First-principles data

Ni<sub>7</sub>Sr<sub>8</sub>H<sub>24</sub> in #164 | DFT-r2SCAN | share of sunlight that a flat surface absorbs 55 % | transmittance of daylight through a film 200 nm thick 3 % | plasmonic quality −ε1/ε2 at 555 nm 0.00 | reflectance at 555 nm 14 %
Al<sub>5</sub>BO<sub>5</sub> in #146 | DD-r2SCANH | theoretical band gap 4.88 eV
NbOF in #186, (21-30) slab | r2SCAN+rVV10 | surface energy 1.27 J/m2
Cs<sub>4</sub>Ba<sub>3</sub>BiC<sub>4</sub>O<sub>12</sub>SeF<sub>3</sub> in #25 | rev-vdW-DF2 | volume 20.0 Å³/atom